Computed values

According to DD-r2SCANH with spin-orbit coupling, rhombohedral H1 Hf1 Lu1 O3 (R3m) has an excess of the least direct gap over the band gap by DD-r2SCANH of 0.00 eV.
According to r2SCAN+rVV10, rhombohedral Cu1 Lu1 Te4 Zn2 (R3m) has a shear modulus of 20 GPa and a Young's modulus of 53 GPa.
According to r²SCAN, orthorhombic Ba2 Mo1 O5 (P2$_{1}$2$_{1}$2$_{1}$) (remark: without LO-TO splitting) has a highest zone-center phonon of 821 cm-1.
At the r²SCAN level, PdPtS2 (Pmna) (temperature: 300) shows a lattice thermal conductivity in its best direction at 300 K by the Boltzmann equation in r2SCAN of 43.05 W/(m K), a mean lattice thermal conductivity with one isotope of each element at 300 K by the Boltzmann equation in r2SCAN of 43.59 W/(m K), a share of the heat-carrying phonons' scattering that is by four-phonon collisions at 300 K by the Boltzmann equation in r2SCAN of 13.0 %, a free path beyond which half of the heat is carried at 300 K by the Boltzmann equation in r2SCAN of 158.4 nm, a lattice thermal conductivity along a at 300 K by the Boltzmann equation in r2SCAN of 39.59 W/(m K) and a lattice thermal conductivity along b at 300 K by the Boltzmann equation in r2SCAN of 40.07 W/(m K).